Q: What does r2SCAN give for GeMo2Si3N8 [P3m1, trigonal]?
A: The net spin moment is 0.00 Bohr magnetons per atom.